Simulation summary

compound, space group, method, remark, DFT-r2SCAN reaction barrier for NH3 dissociation from the adsorbed molecular precursor [eV], "ETS(NH3 dissociation, r²SCAN) [eV]", dissociative chemisorption energy of NH3 with fragments on neighbouring sites at the r²SCAN level [eV]
CaNi4In(100) surface, "F-43m, #216", DFT (r2SCAN), "on (100), nearest to Ni", 0.75, -0.12, -1.11